Simulation summary

DFT (LDA) run on Lu-doped monoclinic Hf0.5Zr0.5O2 (P21/c) with Lu on 6.25% of cation sites and charge-compensating vacancies on 1.56% of O sites, zero external stress, random alloy modelled by one Hf15Zr15Lu2O63 SQS (remark: not checked against measurements) finished: smallest pseudocubic lattice constant = 5.087 Å, second-longest pseudocubic lattice parameter = 5.159 Å, maximum pseudocubic lattice parameter = 5.243 Å
BEEF-vdW on rescaled rev-vdW-DF2 geometries run on Ni-terminated δ-Ni2Si(100) with Sn substituted for one Ni atom 4.4 Å below the surface, c > a > b cell setting (remark: the same calculation in rev-vdW-DF2 missed its lab check on pure metals; the clean slab may be magnetic) finished: substitution energy (Sn taken from solid α-Sn, Ni returned to ferromagnetic solid Ni) = 3.09 eV
r2SCAN + SOC + Boltzmann transport with a constant mean free path run on Hf5Pd9P7 (Amm2), crystal structure from r2SCAN, cell edges a, c, b in order of increasing length (remark: the same calculation in r2SCAN missed its lab check; so anisotropic that a polycrystal's value can lie far from the mean) finished: Hall carrier concentration nH at 295 K (from the magnitude of the mean RH) = 1.13 ×10²² cm⁻³, carrier Hall mobility normalised to a mean free path of 1 nm at 295 K = 0.957 cm²/(V s)
LC-ωPBE-D3(BJ)/SMD//B3LYP-D4 run on the aqueous cleavage of the Si-Ge bond of SiH2(GeH3)-GeH3 (a cluster model of SiGe) by OH⁻ with N(CH3)4⁺, 3 further explicit waters, etchant at 1 mol/L, its parts already together, associative path (remark: this method missed its lab check; a structure keeps a stray imaginary mode; the vibrations don't confirm a saddle) finished: activation free energy from the separated reactants to the first transition state (Si–O bond formation) at 25 °C = 51.8 kJ/mol
hybrid DFT (HSE06) run on interstitial H near the interface of SiO2 on Si(001) under 1.5% biaxial compression, 5.7 Å into the amorphous SiO2 from interface 1, bonded to 1 O at charge +1, bonded to 1 Si at charge -1, Fermi level at the VBM of Si, against H2 molecules (remark: one site in one model; not checked against measurements) finished: formation energy, charge state +1 = 0.89 eV, formation energy, charge state 0 = 2.47 eV, formation energy, charge state -1 = 2.72 eV
HSE06 + transition-state theory with r2SCAN prefactors run on H interstitial in amorphous In-Ga-Zn-O (In:Ga:Zn = 2:2:1), S1 (168-atom structural model) (remark: a learned potential made the glass; the activation energy is too high, to judge by measurements) finished: Ea from an Arrhenius fit of the defect diffusivity over 100–400 °C, charge state +1 = 1.26 eV, log10 of the diffusion pre-exponential factor D0 in cm²/s, charge state +1, 100 to 400 °C = -0.9
rev-vdW-DF2 run on CHC adsorbed on Mo(110) precovered with 14.3 O per nm², 1.12 nm² cell (remark: the surface itself rearranges; the layer rearranges into a higher form than its reference, and a lower one may exist; the search may have missed a lower arrangement of the layer) finished: Bader charge on the adsorbate (net) = -0.68 e, Δφ on adsorption = -0.98 eV, highest-frequency harmonic mode of the adsorbate = 3173 1/cm
PBE0-D3(BJ)//ωB97X-D3(BJ) run on SiH3⁻ + NCO channel of dissociative attachment to SiH3(NCO) in the gas phase (remark: not checked against measurements) finished: Eth (thermochemical, 0 K) = 3.54 eV
DFT (r2SCAN) run on IrAl (Pm-3m), V_Al at the (110) APB, 1/2[1-11] shift, after a sideways translation away from the ideal geometry (remark: not checked against measurements; the reference site may not be converged) finished: ΔE_seg (site adjacent to the fault plane, nearest position, negative = segregation favored) = 1.763 eV, segregation energy at the lowest-energy site near the fault (negative = bound) = 0.689 eV
r2SCAN+rVV10 run on Hf0.5Zr0.5O2:(Ca,W) in the polar Pca2₁ phase, on 6.25% and 6.25% of cation sites respectively, 0 GPa, one Hf14Zr14Ca2W2O64 quasirandom supercell, spatially uniform +P to −P switching, tetragonal pathway finished: mean distance moved by the anions relative to the cations = 0.561 Å, average dynamical charge per anion along the switching path = -1.97 e
optB88-vdW//r2SCAN+rVV10 run on pristine TiN(100), bis(ethylcyclopentadienyl)ruthenium adsorbed on a full inhibitor layer of pivalic acid (bound by tBuCOOH → C5H9O2* + ½ H2; 3.9 per nm²), 1.78 nm² of surface per supercell (remark: not checked against measurements; its electronic state is in doubt; the reference layer relaxed to a lower form) finished: adsorption energy of the intact molecule, negative when bound = -0.70 eV
HISS run on self-trapped hole center in the peroxide configuration (q = +2) in amorphous In-Ga-Zn oxide (1:1:2 cation ratio), on atoms within a few Å of an O site at the top of the valence band, originally bonded to Zn at 1.93 Å, In at 2.13 Å, Zn at 2.15 Å, In at 2.45 Å (remark: a learned potential made the glass; not checked against measurements, and a related check on crystals missed; one site in one model; includes a lasting rearrangement of the glass) finished: trap depth Ec − Et (0/2+) = 2.48 eV, trap level Et − Ev (0/2+) = 0.95 eV
RPBE run on the (431) twin boundary in β-Sn (remark: the same calculation in r2SCAN missed its lab check; a lower structure may exist; sensitive to the k-points) finished: grain boundary formation energy = 0.152 J/m^2
rev-vdW-DF2 run on H2 on the (111) surface of iridium precovered with 9.7 oxygen atoms per nm², slab area 1.03 × 10⁻¹⁴ cm² per cell (remark: the search may have missed a lower arrangement of the layer) finished: Bader charge on the adsorbate (net) = 0.00 e, Δφ on adsorption = -0.02 eV, highest-frequency harmonic mode of the adsorbate = 4274 1/cm
ωB97X-D3(BJ) run on reaction of PtCl2(CO)2 with SiH4 to form Pt(SiH3)Cl(CO)2 and HCl in the gas phase finished: entropy of the singlet transition state for step 1 of 2 relative to the separated reactants at 298 K and 1 bar = -134.8 J/(mol K), ZPE contribution to ΔH‡ referenced to infinitely separated reactants (singlet channel, step 1 of 2) = 4.2 kJ/mol
DFT (LDA) run on w-AlN with 16.7% In on the cation sublattice, ordered as complete columns parallel to c, σ = 0, Al40In8N48 supercell, monodomain (remark: not checked against measurements) finished: piezoelectric coefficient e33 = 1.51 C m⁻², piezoelectric coefficient e31 = -0.65 C m⁻², piezoelectric coefficient e15 = -0.39 C m⁻², effective piezoelectric stress coefficient e31,f of a clamped film = -1.12 C m⁻²